When ordered Zr0.5Ti0.5GeO4 (space group I-4) is calculated with r2SCAN+D3(BJ)-ATM (remark: doubtful: it includes the strain energy of another functional's geometry), the ΔH_mix relative to ZrGeO4 (I41/a) and TiGeO4 (I41/a) is 18.10 meV per atom.